At the RPBE//rev-vdW-DF2 level, the reaction Ti(CH3CH(CH3)O)3N* → Ti(CH3CH(CH3)O)2N* + CH3CH(CH3)O* on N/Ti-terminated TiN(100) (remark: this method puts whole depositions too far uphill) shows a reaction energy (each species adsorbed separately) of 0.11 eV. According to r²SCAN+rVV10//rev-vdW-DF2, the reaction Hf(NH)* → Hf* + NH* on Hf/N-terminated HfN(100) (remark: this method puts whole depositions too far uphill; the program warned about an electronic state) has a reaction energy (each species adsorbed separately) of 1.96 eV. According to r²SCAN+rVV10//rev-vdW-DF2, the reaction SiCl3CH3* → SiCl2CH3* + Cl* on Si-terminated C54-TiSi2(111) (remark: not checked against measurements) has a reaction energy (each species adsorbed separately) of -0.33 eV. At the HSE06-D3(BJ)//r²SCAN+rVV10 level, the reaction toluidine → C7H8N* + H* (by N-H scission, opening one of the surface's Si-N bonds; toluidine = p-toluidine) on a-Si3N4 with an areal density of 4.3 per nm² for NH2 and 4.3 per nm² for NH (1.16 nm² surface unit cell) (remark: not checked against measurements; its edge-sharing tetrahedra may be unusually reactive; one patch of a glass that a learned potential made; the slab has a lower form) shows a reaction energy (from the separated reactants to the adsorbed products) of -1.33 eV. At the optB88-vdW//rev-vdW-DF2 level, the splitting of surface-bound HCO into surface-bound CO and one hydrogen adatom on the (001) face of beta-Mo2N terminated by molybdenum and nitrogen (remark: not checked against measurements) shows a reaction energy (each species adsorbed separately) of -0.07 eV. According to HSE06-D3(BJ)//r²SCAN+rVV10, the reaction P (second layer) + Si (top layer) → P (top layer) + Si (second layer) (direct exchange between the top two layers; the two bonded atoms swap places directly, with no adatom or vacancy to help) on clean Si(001)-2×1, strained by −3.0% in its plane (2.22 nm² cell) (remark: not checked against measurements) has a reaction energy of -0.65 eV and a reaction energy (to the product, at the best site found) of -0.71 eV. According to HSE06-D3(BJ)//r²SCAN+rVV10 with a ωB97M-V cluster correction, the reaction Si2H5* + H* → SiH2* + SiH4(g) (elimination from an adsorbed fragment; the group's SiH3 leaves with the other site's H, and its Si atom bonds to that site) at two bonded surface atoms (Si-Si2H5 and Si-H) on otherwise hydrogen-terminated Si(110) surface (1.25 nm² surface cell) (remark: not checked against measurements) has a reaction energy (to the separated products) of 1.76 eV, a reaction energy (to the adsorbed products, before desorption) of 1.55 eV and a desorption energy of the gaseous product of 0.21 eV. At the optB88-vdW//r²SCAN+rVV10 level, the reaction Ru(C6H6)(chd) → C12H13Ru* + H* (by C-H scission; Ru(C6H6)(chd) = (benzene)(1,3-cyclohexadiene)ruthenium) at a full inhibitor layer of acetylacetone (enol) (bound by Hacac → C5H7O2* + ½ H2; 2.5 per nm²) on clean Ru(0001) (1.57 nm² surface unit cell) (remark: not checked against measurements; the inhibitors move aside, over an unknown barrier) shows a reaction energy (from the separated reactants to the adsorbed products) of -0.05 eV.